Simulation summary

Formula; Space group; System; Functional; Remark; ΔE_sub [eV]
Ag4 Pt1; R3̄m; Au_Ag (next to 12 Ag), 1/28 substitution; PBEsol; -; -0.18
Au9CuIn2; P4/mmm; Co substituting for Au (site 4 of 4), 1 in 18; r2SCAN; -; 0.58
anti-CdI2-type Ti2O; P-3m1; Al substituting for Ti, 1 in 18; r2SCAN+SOC; -; 0.94
Ca1 Cu4 P2; R3̄m; Co_Cu (6-fold site), 1/16 substitution; PBEsol; -; 0.11
Ag2ZnGeTe4; I-42m; I substituting for Te, 1 in 16; LDA; doubtful: it includes the strain energy of another functional's geometry; -0.53
Al2 Ga1 N3; P4/nmm; P_N (next to 5 Al and 1 Ga), 1/24 substitution; SOGGA; doubtful: it includes the strain energy of another functional's geometry; 5.36
ordered InTe₀.₅Se₀.₅; R3̄m; Cl_Se, 1/7 substitution; optB88-vdW; doubtful: it includes the strain energy of another functional's geometry; -0.77
N2 Sc3 Zn1; P6₃/mmc; Co_Zn, 1/8 substitution; PBEsol; -; 1.24
rock-salt YN; Fm-3m; Sc substituting for Y, 1 in 16; HSE06; doubtful: it includes the strain energy of another functional's geometry; -0.02
Cu2 O5 Sc2 Se2 Sr3; I4/mmm; Sb_Se, 1/4 substitution; PET-MAD-S 1.6 (machine-learned potential); -; 2.00
Au1 Cu4 Sn1; F4̄3m; Si_Sn, 1/4 substitution; r2SCAN-L; doubtful: it includes the strain energy of another functional's geometry; 0.59
Al1 Sn3 Sr2 Zn4; C222; In_Zn (site 2 of 3), 1/12 substitution; PBEsol; -; 0.32